First-principles data

ordered Cu₇In₀.₅Ga₀.₅ in P4/mmm, No. 123 | r²SCAN | shortest Cu–Cu distance: 2.49 Å | shortest Cu–Ga distance: 2.60 Å | shortest Cu–In distance: 2.62 Å
ScHf₂Ti₃ in P6̄2m, No. 189 | r²SCAN | shortest Hf–Ti distance: 2.99 Å | shortest Sc–Ti distance: 3.02 Å
MgAu₄ in Imma, No. 74 | r²SCAN | shortest Au–Au distance: 2.76 Å | shortest Mg–Au distance: 2.81 Å
TiNbMn₂ in P4/mmm, No. 123 | r²SCAN | shortest Ti–Mn distance: 2.61 Å | shortest Nb–Mn distance: 2.62 Å
Sc₂TiSi₂ in P4/mbm, No. 127 | r²SCAN | shortest Si–Si distance: 2.38 Å | shortest Ti–Si distance: 2.70 Å | shortest Sc–Si distance: 2.74 Å
Tl₂FeP₂O₆ in C2/m, No. 12 | r2SCAN+U | shortest P–O distance: 1.53 Å | shortest Fe–O distance: 2.08 Å | shortest Tl–O distance: 2.90 Å
AgSn in P2₁/m, No. 11 | r²SCAN | shortest Ag–Ag distance: 2.90 Å | shortest Ag–Sn distance: 2.93 Å
Zr2CrNi9 in P4/mmm | r²SCAN | shortest Cr–Ni distance: 2.50 Å | shortest Ni–Ni distance: 2.50 Å | shortest Zr–Ni distance: 2.60 Å
RbKMgH4 in Cmcm | r²SCAN | shortest Mg–H distance: 1.97 Å | shortest K–H distance: 2.81 Å | shortest Rb–H distance: 2.89 Å
Fr₂TlF₅ in P4/mmm, No. 123 | r²SCAN | shortest Tl–F distance: 2.14 Å | shortest Fr–F distance: 3.28 Å
MgZr₃N in Pmmm, No. 47 | r²SCAN | shortest Zr–N distance: 2.21 Å | shortest Mg–Zr distance: 3.25 Å
CsScVF₆ in Imma, No. 74 | r2SCAN+U | shortest Sc–F distance: 2.00 Å | shortest V–F distance: 2.06 Å | shortest Cs–F distance: 3.02 Å